DFT results

Formula	System	Functional	Remark	Result
SrZrO₃ perovskite	space group Pnma, zero stress, pseudocubic axes with a ≤ b ≤ c	GGA-PBEsol	not checked against measurements	average M–X–M angle between connected octahedra 155.0 °; largest absolute difference between a cell angle and 90° 0.6 °
perovskite PbTiO3	stress-free, space group P4mm, pseudocubic axes a ≤ b ≤ c	r2SCAN+rVV10	not checked against measurements; functionals give different forms of the perovskite cell	average M–X–M angle between connected octahedra 166.0 °